transition-state theory on ωB97M-V//r2SCAN+rVV10 run on NH2/NH-terminated amorphous Si3N4 (4.3 NH2/nm², 4.3 NH/nm²), reaction N-H* + HfCl4 → N-HfCl3* + HCl at a full inhibitor layer of phenol (bound by phenol → C6H5O* + H*; 1.7 per nm²), 1.16 nm² cell, gas at 10 Pa (remark: not checked against measurements; its edge-sharing tetrahedra may be unusually reactive; one patch of a glass that a learned potential made; the slab has a lower form; with estimated vibrations) finished: Arrhenius activation energy Ea with the adsorbed state as initial state, T = 250 °C = 0.55 eV, log k (base 10, k in s⁻¹) for the surface reaction from the adsorbed state at 250 °C = 7.8, common logarithm of the rate coefficient for the reverse process (per second) at 250 °C = 6.5, Arrhenius activation energy for desorption of the gaseous product at 250 °C = 0.93 eV, 250 °C desorption rate constant of the gaseous product, as log10(k/s⁻¹) = 6.8, log10 γ (γ = reaction probability per collision) at 250 °C = 0.0
rev-vdW-DF2//r2SCAN+rVV10 run on bare Cu(111), bis(ethylcyclopentadienyl)ruthenium adsorbed on a full inhibitor layer of 1,3-diisopropylimidazol-2-ylidene (bound by IiPr → IiPr*; 1.3 per nm²), 1.48 nm² cell (remark: not checked against measurements) finished: E_ads of the molecule (negative = bound) = -0.68 eV
r2SCAN+rVV10 run on amorphous SiO2 with 4.1 F per nm², methoxo(methyl)bis(methylcyclopentadienyl)hafnium adsorbed, 1.45 nm² cell (remark: one patch of a glass that a learned potential made; the adsorbed molecule has a nearly broken bond; the slab has a lower form) finished: shift in the slab cell's dipole moment caused by adsorption (positive end towards vacuum counted as positive) = 0.77 e Å, vibrational zero-point term in the adsorption energy = 0.14 eV, harmonic-limit adsorption entropy at 250 °C, 1 bar = -261 J/(mol K)
transition-state theory on ωB97M-V//r2SCAN+rVV10 run on Al2O3 (amorphous, 7.2 surface F per nm²), reaction HfCl4 → HfCl3* + Cl* at a full inhibitor layer of (dimethylamino)trimethylsilane (bound by SiMe3(NMe2) → SiMe3(NMe2)*; 0.9 per nm²), 1.11 nm² cell, gas at 10 Pa (remark: not checked against measurements; from a constrained structure, not a true saddle; one patch of a glass that a learned potential made; the product can fall back, so it assumes a further step that takes 1 s; the slab has a lower form; with estimated vibrations) finished: log10(net TOF / s⁻¹) at 150 °C, without competing reactions = -0.9, log10(net TOF / s⁻¹) at 250 °C, without competing reactions = -0.9, log10(net TOF / s⁻¹) at 350 °C, without competing reactions = -2.4